First-principles data

Compound & Space group & System & Functional & Result \\
\hline
Pb$_2$TiO(AsO$_4$)$_2$ & C2/c & gap: own & MPB, on r²SCAN with the gap of HSE06 & minimum wavelength for anomalous GVD in a waveguide 716 nm \\
La4Ni3Ir & Pmm2 & - & r2SCAN & net magnetic moment μ 0.00 μ_B/atom \\
ZrTiN & Cmmm & - & r2SCAN & volume per atom 14.2 Å³ per atom \\
Ca6TiO8 & Fm-3m & - & HSE06 & calculated minimum direct band gap 5.25 eV; ρ$_{calc}$ 3.31 g/cc; energy relative to competing phases 19 meV per atom \\